Computed values

clean Si(001)-2×1, band of the rock of SiH2 bonded to C and Si (mixed with the motion of the slab's own bonds; one mode per cell) at the reacting site after the step SiH3CH3(g) → SiH2CH3* + H* (at the two atoms of one dimer (bare Si and bare Si)), 2.4 nm² cell / rev-vdW-DF2 (remark: the product may have lower forms) / harmonic vibrational frequency 435 cm⁻¹